Simulation summary

monoclinic CdZn3STe3 (space group #6)
functional: Stillinger-Weber (force field)
bulk modulus K: 60 GPa